Computed values

Task: estimate the DFT (PBEsol) result for h-BN-like GaN with 33.3% Gd substitution on the cation sublattice, layers constrained to be planar (clamped to the wurtzite phase's (0001) plane at +2% biaxial strain, one quasi-random Ga32Gd16N48 cell) (remark: not checked against measurements).
Answer: energy relative to the wurtzite film 260.0 meV per formula unit

Task: estimate the r2SCAN+rVV10 result for h-BN-like AlN with 33.3% Y substitution on the cation sublattice, layers constrained to be planar (clamped to the wurtzite phase's (0001) plane at -3% biaxial strain, one quasi-random Al32Y16N48 cell) (remark: not checked against measurements).
Answer: energy relative to the wurtzite film 478.4 meV per formula unit

Task: estimate the DFT (PBEsol) result for layered hexagonal (held flat) ZnO with Ca on 25% of the cation sites (clamped to the wurtzite phase's (0001) plane at +2% biaxial strain, one quasi-random Zn36Ca12O48 cell) (remark: not checked against measurements).
Answer: energy relative to the wurtzite film 99.5 meV per formula unit

Task: estimate the HSE06 on r2SCAN+rVV10 geometries result for planar-constrained hexagonal h-GaN with 8.33% of the cations replaced by Ca and 8.33% by Hf (clamped to the wurtzite phase's (0001) plane at 0% biaxial strain, one quasi-random Ga40Ca4Hf4N48 cell) (remark: not checked against measurements).
Answer: energy relative to the wurtzite film 446.6 meV per formula unit

Q: What does r2SCAN meta-GGA give for layered hexagonal (held flat) GaN with In on 16.7% of the cation sites (clamped to the wurtzite phase's (0001) plane at -1% biaxial strain, one quasi-random Ga40In8N48 cell) (remark: not checked against measurements)?
A: The energy relative to the wurtzite film is 585.8 meV per formula unit.

Task: estimate the r2SCAN+rVV10 result for planar-constrained hexagonal h-GaN with 8.33% of the cations replaced by Ca and 8.33% by Ti (clamped to the wurtzite phase's (0001) plane at +2% biaxial strain, one quasi-random Ga40Ca4Ti4N48 cell) (remark: not checked against measurements).
Answer: energy relative to the wurtzite film 358.7 meV per formula unit

Task: estimate the DFT-LDA result for planar-constrained hexagonal h-AlN with 16.7% of the cations replaced by Zn and 16.7% by Hf (clamped to the wurtzite phase's (0001) plane at +3% biaxial strain, one quasi-random Al32Zn8Hf8N48 cell) (remark: not checked against measurements).
Answer: energy relative to the wurtzite film 119.6 meV per formula unit

Q: What does DFT-LDA give for layered hexagonal AlN with Hf donors on 6.25% of the cation sublattice and compensating metal-site vacancies on 2.08% of it, flat layers imposed (clamped to the wurtzite phase's (0001) plane at +2% biaxial strain, one quasi-random Al44Hf3N48 cell) (remark: not checked against measurements)?
A: The energy relative to the wurtzite film is 191.7 meV per formula unit.

Q: What does DFT (PBEsol) give for planar-constrained hexagonal h-AlN with 8.33% of the cations replaced by Ca and 8.33% by Hf (clamped to the wurtzite phase's (0001) plane at -3% biaxial strain, one quasi-random Al40Ca4Hf4N48 cell) (remark: not checked against measurements)?
A: The energy relative to the wurtzite film is 551.7 meV per formula unit.

Task: estimate the r2SCAN+rVV10 result for planar-constrained hexagonal h-GaN with 16.7% of the cations replaced by Mg and 16.7% by Ti (clamped to the wurtzite phase's (0001) plane at -2% biaxial strain, one quasi-random Ga32Mg8Ti8N48 cell) (remark: not checked against measurements).
Answer: energy relative to the wurtzite film 497.3 meV per formula unit

Task: estimate the r2SCAN meta-GGA result for h-BN-like ZnO with 8.33% Ca substitution on the cation sublattice, layers constrained to be planar (clamped to the wurtzite phase's (0001) plane at +1% biaxial strain, one quasi-random Zn44Ca4O48 cell) (remark: not checked against measurements).
Answer: energy relative to the wurtzite film 172.9 meV per formula unit

Q: What does r2SCAN meta-GGA give for h-BN-like ZnO with 8.33% Cd substitution on the cation sublattice, layers constrained to be planar (clamped to the wurtzite phase's (0001) plane at -2% biaxial strain, one quasi-random Zn44Cd4O48 cell) (remark: not checked against measurements)?
A: The energy relative to the wurtzite film is 333.9 meV per formula unit.

Task: estimate the DFT-LDA result for layered hexagonal (held flat) AlN with Si on 6.25% of the cation sites and compensating vacancies on 2.08% of the cation sites (clamped to the wurtzite phase's (0001) plane at 0% biaxial strain, one quasi-random Al44Si3N48 cell) (remark: not checked against measurements).
Answer: energy relative to the wurtzite film 376.9 meV per formula unit

Q: What does HSE06 on r2SCAN+rVV10 geometries give for planar-constrained hexagonal h-GaN with 16.7% of the cations replaced by Ca and 16.7% by Zr (clamped to the wurtzite phase's (0001) plane at -2% biaxial strain, one quasi-random Ga32Ca8Zr8N48 cell) (remark: not checked against measurements)?
A: The energy relative to the wurtzite film is 403.5 meV per formula unit.

Task: estimate the DFT-LDA result for layered hexagonal Al₀.₇₅Sc₀.₂₅N with Zr donors on 6.25% of the cation sublattice and compensating metal-site vacancies on 2.08% of it, flat layers imposed (clamped to the wurtzite phase's (0001) plane at +3% biaxial strain, one quasi-random Al32Sc12Zr3N48 cell) (remark: not checked against measurements).
Answer: energy relative to the wurtzite film 28.6 meV per formula unit